DFT results

LAK with a full core hole on r²SCAN geometries gives an O atom (neighbours Ga at 1.96 Å (which has 4 O), Ga at 2.00 Å (4 O), Ga at 2.02 Å (5 O), In at 2.17 Å (5 O); 2.41 Å from the defect) at an O vacancy (charge +2; the missing O was bonded to 1 In, 2 Ga and 1 Zn; nearest metals In at 2.3 Å, Zn at 2.3 Å, Ga at 2.4 Å, Ga at 2.7 Å and Ga at 2.9 Å) in amorphous InGaZnO4 (1 eV broadening, energy scale calibrated to ZnO's measured peak) (remark: such values missed their lab check; a learned potential made the glass; includes a lasting rearrangement of the glass) an O K-edge onset energy (σ = 0.25 Mb) of 532.77 eV, a center of mass of the O K-edge XAS spectrum between 528 and 548 eV of 538.64 eV, an oxygen K-edge absorption peak energy (1st of 3 peaks) of 534.7 eV, an O K-edge absorption peak energy (2nd of 3 peaks) of 537.9 eV and an energy position of peak 3 of 3 in the O K-edge absorption spectrum of 544.4 eV. r²SCAN with a full core hole predicts that an O atom (neighbours Zn at 2.00 Å (which has 4 O), In at 2.13 Å (6 O), In at 2.13 Å (6 O), In at 2.61 Å (6 O)) in amorphous InGaZnO_x (In/Ga/Zn molar ratio 2/1/2) (defect-free, quenched sample 3, 1 eV broadening, energy scale calibrated to ZnO's measured peak) (remark: such values missed their lab check; a learned potential made the glass) has an O K-edge onset energy (σ = 0.25 Mb) of 531.36 eV, a center of mass of the O K-edge XAS spectrum between 528 and 548 eV of 538.25 eV, an oxygen K-edge absorption peak energy (1st of 3 peaks) of 532.8 eV, an O K-edge absorption peak energy (2nd of 3 peaks) of 537.7 eV and an energy position of peak 3 of 3 in the O K-edge absorption spectrum of 539.6 eV. LAK with a full core hole on r²SCAN geometries gives an O atom (neighbours Ga at 1.88 Å (which has 4 O), In at 2.22 Å (6 O), Zn at 2.28 Å (5 O), In at 2.35 Å (6 O)) in amorphous InGaZnO_x (In/Ga/Zn molar ratio 4/1/1) (defect-free, quenched sample 3, 1 eV broadening, energy scale calibrated to ZnO's measured peak) (remark: such values missed their lab check; a learned potential made the glass) an O K-edge onset energy (σ = 0.25 Mb) of 531.73 eV, a center of mass of the O K-edge XAS spectrum between 528 and 548 eV of 537.79 eV, an oxygen K-edge absorption peak energy (1st of 3 peaks) of 533.9 eV, an O K-edge absorption peak energy (2nd of 3 peaks) of 537.0 eV and an energy position of peak 3 of 3 in the O K-edge absorption spectrum of 542.2 eV. LAK with a full core hole on r²SCAN geometries predicts that an O atom (neighbours Ga at 1.90 Å (which has 4 O), Zn at 2.03 Å (4 O), Zn at 2.05 Å (4 O), In at 2.32 Å (5 O)) in amorphous In-Ga-Zn oxide (In:Ga:Zn = 3:1:2) (defect-free, quenched sample 3, 1 eV broadening, energy scale calibrated to ZnO's measured peak) (remark: such values missed their lab check; a learned potential made the glass) has an O K-edge onset energy (σ = 0.25 Mb) of 532.25 eV, a center of mass of the O K-edge XAS spectrum between 528 and 548 eV of 538.11 eV and an E_peak of the O K-edge absorption (single peak) of 533.7 eV. r²SCAN with half a core hole predicts that an O atom (neighbours Zn at 2.02 Å (which has 4 O), Zn at 2.04 Å (4 O), In at 2.13 Å (5 O), In at 2.57 Å (6 O), In at 2.62 Å (5 O); 1.77 Å from the defect) at an O vacancy (charge +2; the missing O was bonded to 3 In and 1 Zn; nearest metals In at 2.0 Å, In at 2.2 Å, In at 2.6 Å, Zn at 2.8 Å and Zn at 2.9 Å) in amorphous In-Zn oxide (In:Zn = 1:3) (1 eV broadening, energy scale calibrated to ZnO's measured peak) (remark: such values missed their lab check; a learned potential made the glass; includes a lasting rearrangement of the glass) has an O K-edge onset energy (σ = 0.25 Mb) of 530.92 eV, a center of mass of the O K-edge XAS spectrum between 528 and 548 eV of 538.44 eV, an oxygen K-edge absorption peak energy (1st of 4 peaks) of 532.7 eV, an O K-edge absorption peak energy (2nd of 4 peaks) of 537.3 eV, an energy position of peak 3 of 4 in the O K-edge absorption spectrum of 543.7 eV and an energy position of peak 4 of 4 in the O K-edge X-ray absorption near-edge structure of 546.8 eV. LAK with a full core hole on r²SCAN geometries gives an O atom (neighbours Ga at 1.89 Å (which has 4 O), Zn at 1.97 Å (4 O), Zn at 2.06 Å (4 O), In at 2.15 Å (5 O)) in amorphous In-Ga-Zn oxide (In:Ga:Zn = 1:2:1) (defect-free, quenched sample 2, 1 eV broadening, energy scale calibrated to ZnO's measured peak) (remark: such values missed their lab check; a learned potential made the glass) an O K-edge onset energy (σ = 0.25 Mb) of 532.39 eV, a center of mass of the O K-edge XAS spectrum between 528 and 548 eV of 538.44 eV, an oxygen K-edge absorption peak energy (1st of 2 peaks) of 534.4 eV and an O K-edge absorption peak energy (2nd of 2 peaks) of 537.7 eV. r²SCAN with half a core hole predicts that an O atom (of a hydroxyl; neighbours Zn at 2.03 Å (which has 4 O), Zn at 2.07 Å (4 O), In at 2.27 Å (6 O); H at 0.988 Å; 0.99 Å from the defect) at interstitial H (charge +1; as a hydroxyl; nearest metals Zn at 2.2 Å, Zn at 2.5 Å, Zn at 2.5 Å, In at 2.7 Å and Zn at 3.1 Å) in amorphous In-Ga-Zn oxide (In:Ga:Zn = 1:1:2) (1 eV broadening, energy scale calibrated to ZnO's measured peak) (remark: such values missed their lab check; a learned potential made the glass) has an O K-edge onset energy (σ = 0.25 Mb) of 533.97 eV, a center of mass of the O K-edge XAS spectrum between 528 and 548 eV of 539.80 eV and an E_peak of the O K-edge absorption (single peak) of 539.4 eV. r²SCAN with a full core hole predicts that an O atom (neighbours Ga at 1.86 Å (which has 4 O), Zn at 1.90 Å (4 O), Zn at 1.96 Å (4 O), Zn at 2.09 Å (5 O)) in amorphous InGaZnO_x (In/Ga/Zn molar ratio 1/1/4) (defect-free, quenched sample 1, 1 eV broadening, energy scale calibrated to ZnO's measured peak) (remark: such values missed their lab check; a learned potential made the glass) has an O K-edge onset energy (σ = 0.25 Mb) of 532.98 eV, a center of mass of the O K-edge XAS spectrum between 528 and 548 eV of 538.85 eV, an oxygen K-edge absorption peak energy (1st of 3 peaks) of 536.5 eV, an O K-edge absorption peak energy (2nd of 3 peaks) of 538.1 eV and an energy position of peak 3 of 3 in the O K-edge absorption spectrum of 543.2 eV. r²SCAN with a full core hole predicts that an O atom (neighbours Zn at 1.95 Å (which has 4 O), Zn at 2.01 Å (4 O), In at 2.04 Å (4 O), Zn at 2.34 Å (5 O); 3.06 Å from the defect) at an O vacancy (charge 0; the missing O was bonded to 3 In and 1 Zn; nearest metals Zn at 1.7 Å, In at 2.1 Å, In at 2.1 Å, In at 2.6 Å and In at 3.5 Å) in amorphous InGaZnO_x (In/Ga/Zn molar ratio 2/1/1) (1 eV broadening, energy scale calibrated to ZnO's measured peak) (remark: such values missed their lab check; a learned potential made the glass) has an O K-edge onset energy (σ = 0.25 Mb) of 531.27 eV, a center of mass of the O K-edge XAS spectrum between 528 and 548 eV of 538.32 eV, an oxygen K-edge absorption peak energy (1st of 3 peaks) of 534.6 eV, an O K-edge absorption peak energy (2nd of 3 peaks) of 537.5 eV and an energy position of peak 3 of 3 in the O K-edge absorption spectrum of 540.2 eV. r²SCAN with a full core hole predicts that an O atom (neighbours Zn at 1.95 Å (which has 4 O), Zn at 2.03 Å (4 O), Zn at 2.10 Å (4 O), In at 2.12 Å (4 O); 2.12 Å from the defect) at an O vacancy (charge +2; the missing O was bonded to 2 In and 2 Zn; nearest metals Zn at 2.0 Å, Zn at 2.4 Å, In at 2.4 Å, In at 2.7 Å and Zn at 3.0 Å) in amorphous In-Ga-Zn oxide (In:Ga:Zn = 5:1:6) (1 eV broadening, energy scale calibrated to ZnO's measured peak) (remark: such values missed their lab check; a learned potential made the glass) has an O K-edge onset energy (σ = 0.25 Mb) of 531.55 eV, a center of mass of the O K-edge XAS spectrum between 528 and 548 eV of 538.39 eV, an oxygen K-edge absorption peak energy (1st of 4 peaks) of 533.7 eV, an O K-edge absorption peak energy (2nd of 4 peaks) of 535.6 eV, an energy position of peak 3 of 4 in the O K-edge absorption spectrum of 537.6 eV and an energy position of peak 4 of 4 in the O K-edge X-ray absorption near-edge structure of 541.0 eV. r²SCAN with a full core hole predicts that an O atom (of a hydroxyl; neighbours In at 2.21 Å (which has 6 O), In at 2.25 Å (5 O), In at 2.37 Å (6 O); H at 1.000 Å; 1.0 Å from the defect) at interstitial H (charge +1; as a hydroxyl; nearest metals Zn at 2.3 Å, In at 2.6 Å, In at 2.7 Å, In at 2.8 Å and In at 2.9 Å) in amorphous InGaZnO_x (In/Ga/Zn molar ratio 5/1/3) (1 eV broadening, energy scale calibrated to ZnO's measured peak) (remark: such values missed their lab check; a learned potential made the glass) has an O K-edge onset energy (σ = 0.25 Mb) of 532.85 eV, a center of mass of the O K-edge XAS spectrum between 528 and 548 eV of 539.56 eV, an oxygen K-edge absorption peak energy (1st of 3 peaks) of 534.0 eV, an O K-edge absorption peak energy (2nd of 3 peaks) of 536.8 eV and an energy position of peak 3 of 3 in the O K-edge absorption spectrum of 539.3 eV. r²SCAN with half a core hole gives an O atom (neighbours Ga at 1.82 Å (which has 4 O), Ga at 1.85 Å (4 O), In at 2.07 Å (5 O); 2.33 Å from the defect) at an O vacancy (charge +2; the missing O was bonded to 2 In, 1 Ga and 1 Zn; nearest metals Ga at 2.0 Å, In at 2.1 Å, In at 2.5 Å, Zn at 2.6 Å and Zn at 3.2 Å) in amorphous In-Ga-Zn oxide (In:Ga:Zn = 4:2:3) (1 eV broadening, energy scale calibrated to ZnO's measured peak) (remark: such values missed their lab check; a learned potential made the glass) an O K-edge onset energy (σ = 0.25 Mb) of 532.58 eV, a center of mass of the O K-edge XAS spectrum between 528 and 548 eV of 539.38 eV and an E_peak of the O K-edge absorption (single peak) of 536.9 eV. r²SCAN with a full core hole gives the mean spectrum of 8 random O atoms in amorphous InGaZnO_x (In/Ga/Zn molar ratio 2/2/1) (defect-free, quenched sample 3, 1 eV broadening, energy scale calibrated to ZnO's measured peak) (remark: such values missed their lab check; a learned potential made the glass) an O K-edge onset energy (σ = 0.25 Mb) of 531.66 eV, a center of mass of the O K-edge XAS spectrum between 528 and 548 eV of 538.47 eV, an oxygen K-edge absorption peak energy (1st of 2 peaks) of 533.5 eV and an O K-edge absorption peak energy (2nd of 2 peaks) of 538.2 eV. r²SCAN with a full core hole predicts that an O atom (neighbours Ga at 1.87 Å (which has 4 O), Zn at 1.96 Å (4 O), In at 2.17 Å (6 O), Zn at 2.24 Å (5 O)) in amorphous In-Ga-Zn oxide (In:Ga:Zn = 1:3:6) (defect-free, quenched sample 3, 1 eV broadening, energy scale calibrated to ZnO's measured peak) (remark: such values missed their lab check; a learned potential made the glass) has an O K-edge onset energy (σ = 0.25 Mb) of 532.12 eV, a center of mass of the O K-edge XAS spectrum between 528 and 548 eV of 538.71 eV, an oxygen K-edge absorption peak energy (1st of 2 peaks) of 534.7 eV and an O K-edge absorption peak energy (2nd of 2 peaks) of 538.9 eV. LAK with a full core hole on r²SCAN geometries gives an O atom (neighbours In at 2.08 Å (which has 5 O), In at 2.10 Å (5 O), In at 2.21 Å (6 O), In at 2.29 Å (5 O)) in a-In-Zn-O (cation ratio In:Zn = 1:1) (defect-free, quenched sample 3, 1 eV broadening, energy scale calibrated to ZnO's measured peak) (remark: such values missed their lab check; a learned potential made the glass) an O K-edge onset energy (σ = 0.25 Mb) of 531.45 eV, a center of mass of the O K-edge XAS spectrum between 528 and 548 eV of 538.68 eV, an oxygen K-edge absorption peak energy (1st of 3 peaks) of 532.9 eV, an O K-edge absorption peak energy (2nd of 3 peaks) of 537.2 eV and an energy position of peak 3 of 3 in the O K-edge absorption spectrum of 542.5 eV. r²SCAN with a full core hole predicts that an O atom (neighbours Ga at 1.86 Å (which has 4 O), In at 2.23 Å (6 O), In at 2.31 Å (5 O), In at 2.31 Å (6 O)) in a-In-Ga-O (cation ratio In:Ga = 1:1) (defect-free, quenched sample 3, 1 eV broadening, energy scale calibrated to ZnO's measured peak) (remark: such values missed their lab check; a learned potential made the glass) has an O K-edge onset energy (σ = 0.25 Mb) of 531.87 eV, a center of mass of the O K-edge XAS spectrum between 528 and 548 eV of 538.14 eV, an oxygen K-edge absorption peak energy (1st of 3 peaks) of 533.8 eV, an O K-edge absorption peak energy (2nd of 3 peaks) of 536.8 eV and an energy position of peak 3 of 3 in the O K-edge absorption spectrum of 539.5 eV. r²SCAN with half a core hole predicts that an O atom (neighbours Ga at 1.82 Å (which has 5 O), Zn at 1.91 Å (4 O), Zn at 2.07 Å (5 O)) in amorphous InGaZnO_x (In/Ga/Zn molar ratio 1/3/2) (defect-free, quenched sample 4, 1 eV broadening, energy scale calibrated to ZnO's measured peak) (remark: such values missed their lab check; a learned potential made the glass) has an O K-edge onset energy (σ = 0.25 Mb) of 532.17 eV, a center of mass of the O K-edge XAS spectrum between 528 and 548 eV of 538.99 eV, an oxygen K-edge absorption peak energy (1st of 4 peaks) of 534.6 eV, an O K-edge absorption peak energy (2nd of 4 peaks) of 537.0 eV, an energy position of peak 3 of 4 in the O K-edge absorption spectrum of 539.7 eV and an energy position of peak 4 of 4 in the O K-edge X-ray absorption near-edge structure of 546.2 eV. r²SCAN with half a core hole predicts that an O atom (neighbours In at 2.13 Å (which has 6 O), In at 2.15 Å (5 O), In at 2.18 Å (6 O), In at 2.43 Å (5 O); 3.04 Å from the defect) at an O vacancy (charge +2; the missing O was bonded to 3 In; nearest metals In at 2.1 Å, In at 2.5 Å, In at 3.3 Å, In at 3.4 Å and In at 3.5 Å) in amorphous In2O3 (1 eV broadening, energy scale calibrated to ZnO's measured peak) (remark: such values missed their lab check; a learned potential made the glass; includes a lasting rearrangement of the glass) has an O K-edge onset energy (σ = 0.25 Mb) of 530.60 eV, a center of mass of the O K-edge XAS spectrum between 528 and 548 eV of 538.19 eV, an oxygen K-edge absorption peak energy (1st of 3 peaks) of 533.4 eV, an O K-edge absorption peak energy (2nd of 3 peaks) of 538.7 eV and an energy position of peak 3 of 3 in the O K-edge absorption spectrum of 546.2 eV. LAK with a full core hole on r²SCAN geometries predicts that an O atom (neighbours In at 2.10 Å (which has 6 O), Ga at 2.11 Å (5 O), In at 2.16 Å (6 O), In at 2.17 Å (6 O)) in amorphous In-Ga-Zn oxide (In:Ga:Zn = 10:1:1) (defect-free, quenched sample 2, 1 eV broadening, energy scale calibrated to ZnO's measured peak) (remark: such values missed their lab check; a learned potential made the glass) has an O K-edge onset energy (σ = 0.25 Mb) of 531.92 eV, a center of mass of the O K-edge XAS spectrum between 528 and 548 eV of 538.45 eV, an oxygen K-edge absorption peak energy (1st of 3 peaks) of 534.4 eV, an O K-edge absorption peak energy (2nd of 3 peaks) of 539.1 eV and an energy position of peak 3 of 3 in the O K-edge absorption spectrum of 544.4 eV. r²SCAN with a full core hole predicts that an O atom (neighbours In at 2.06 Å (which has 5 O), In at 2.16 Å (6 O), In at 2.19 Å (6 O), In at 2.32 Å (6 O)) in amorphous In-Ga oxide (In:Ga = 3:1) (defect-free, quenched sample 2, 1 eV broadening, energy scale calibrated to ZnO's measured peak) (remark: such values missed their lab check; a learned potential made the glass) has an O K-edge onset energy (σ = 0.25 Mb) of 531.55 eV, a center of mass of the O K-edge XAS spectrum between 528 and 548 eV of 538.59 eV, an oxygen K-edge absorption peak energy (1st of 3 peaks) of 533.4 eV, an O K-edge absorption peak energy (2nd of 3 peaks) of 538.0 eV and an energy position of peak 3 of 3 in the O K-edge absorption spectrum of 540.3 eV. LAK with a full core hole on r²SCAN geometries predicts that an O atom (neighbours Ga at 1.89 Å (which has 4 O), Zn at 1.97 Å (3 O), Zn at 2.09 Å (5 O), In at 2.16 Å (5 O); 2.58 Å from the defect) at an O vacancy (charge +2; the missing O was bonded to 2 In and 2 Zn; nearest metals In at 2.2 Å, In at 2.3 Å, Zn at 2.4 Å, Zn at 2.8 Å and Zn at 3.0 Å) in amorphous In-Ga-Zn oxide (In:Ga:Zn = 3:1:1) (1 eV broadening, energy scale calibrated to ZnO's measured peak) (remark: such values missed their lab check; a learned potential made the glass) has an O K-edge onset energy (σ = 0.25 Mb) of 532.48 eV, a center of mass of the O K-edge XAS spectrum between 528 and 548 eV of 538.49 eV, an oxygen K-edge absorption peak energy (1st of 2 peaks) of 534.9 eV and an O K-edge absorption peak energy (2nd of 2 peaks) of 538.4 eV.